* a single Mn adatom at a close-packed step of Rh(100): DFT (PBEsol) shortest distance to an Rh atom at the bottom of the step 2.49 Å, Bader atomic charge at the step foot 0.67 e, magnitude of the Hirshfeld spin moment at the step's foot 3.94 μ_B